Simulation summary

MnAuPd (I4mm) was studied in PBEsol (remark: not the ground state), where its elastic constant C33 equals 191.6 GPa, its elastic constant C44 equals 84.09 GPa, its largest spin moment on one atom equals 3.740 μB, its magnetocrystalline anisotropy (positive for an easy axis) equals -0.406 meV/atom, its magnetocrystalline anisotropy per volume (positive for an easy axis) equals -4.288 MJ/m³ and its orbital moment of the most magnetic element equals 0.010 μB.
BaPdCuGa (R3m) was studied in PBEsol, where its elastic constant C33 equals 83.64 GPa, its elastic constant C44 equals 10.46 GPa, its Poisson's ratio (Hill average) equals 0.335, its longitudinal speed of sound in a polycrystal equals 3.513 km/s, its transverse speed of sound in a polycrystal equals 1.750 km/s and its elastic Debye temperature equals 206.8 K.
Zr3C2 (P4/mbm) was studied in HSE06, where its elastic constant C33 equals 343.1 GPa, its elastic constant C44 equals 125.4 GPa, its Poisson's ratio (Hill average) equals 0.236, its longitudinal speed of sound in a polycrystal equals 6.707 km/s, its transverse speed of sound in a polycrystal equals 3.943 km/s and its elastic Debye temperature equals 547.2 K.
Within PBEsol, La6Co2Pt (P-31m) is found to have an elastic constant C33 of 29.72 GPa, an elastic constant C44 of 6.52 GPa, a Poisson's ratio (Hill average) of 0.300, a longitudinal speed of sound in a polycrystal of 2.286 km/s, a transverse speed of sound in a polycrystal of 1.223 km/s and an elastic Debye temperature of 129.7 K.